Computed values

Calculations on the recoil ejection of GeF from the surface of bare p(2×2) buckled-dimer (100) surface of germanium modified by adding 3.1 HF per square nanometer (T = 0 K, supercell area 1.28 nm², one trajectory following a 6.811 eV outward normal recoil of the whole GeF species, with its Ge atom 1.66 Å deeper than the topmost atom and 3 Ge–Ge bonds to the surface) with r2SCAN molecular dynamics yield a surface-normal KE of GeF at 143.8 fs of 1.19 eV, a surface-normal KE of GeF at 178.3 fs of 0.93 eV and a surface-normal KE of GeF at 215.8 fs of 0.77 eV.